Formula, Case, Method, Remark, Excess stress per surface in the direction of the 5.13 Å cell edge (positive values tensile) [N/m], Half the slab's total excess 2D stress perpendicular to the 5.13 Å lattice vector (tensile positive) [N/m], "abs. excess shear stress (per face, along the 5.13 Å cell axis) [N/m]"
a free-standing (100) film of 8 cation layers cut from tetragonal (P42/nmc) ZrO2, "indexed on a 3.6 × 3.6 × 5.2 Å cell, at -1.5% biaxial strain, bare", r2SCAN+rVV10, "not checked against measurements; the film left that phase as it relaxed, and what it became depends on the search", -6.12, 8.96, 0.04